DFT results

crystal, space group, case, theory, remark, result
NaOH, P2₁/m, "(110) surface, outermost layer H, subsurface NaO, from the bulk band edges", r²SCAN+rVV10, -, electron affinity -0.15 eV
Ba₆Te₃SeS₂, C2/m, vacant sulfur site (Va_S), DD-RSH-CAM, further charges may be stable, transition level above valence band (+2/+1) 1.49 eV; transition level below conduction band (+2/+1) 1.38 eV; transition level above valence band (+1/0) 2.56 eV; transition level below conduction band (+1/0) 0.32 eV